{"compound": "FeTa5", "space_group": "P4/mmm", "method": "r2SCAN+SOC", "computed bandgap [eV]": 0.00}